When a neutral As-on-Ga antisite (site 4 of 8) in Ga8As7Sb (space group Pm) (32-atom cell) is calculated with DFT-r2SCAN, the average outward displacement of the defect's nearest neighbors is 0.141 angstrom and the max. displacement of host atoms is 0.191 angstrom.

When a neutral Sn antisite on the Pt site (site 3 of 3) in SnGa3Pt4Sr2 (space group P-4m2) (supercell of 30 atoms) is calculated with DFT-r2SCAN, the average outward displacement of the defect's nearest neighbors is 0.166 angstrom and the max. displacement of host atoms is 0.450 angstrom.

When a neutral Pd-site vacancy (site 1 of 3) in Pd4MgBa2Sb3 (space group P-4m2) (supercell of 40 atoms) is calculated with DFT-r2SCAN, the average outward displacement of the defect's nearest neighbors is 0.051 angstrom and the max. displacement of host atoms is 0.085 angstrom.

We ran DFT-r2SCAN on a neutral Ag antisite on the Zn site (site 3 of 3) in Ga3Zn4AgSr2 (space group P-4m2) (supercell of 30 atoms) and found that its average outward displacement of the defect's nearest neighbors is 0.117 angstrom and its max. displacement of host atoms is 0.215 angstrom.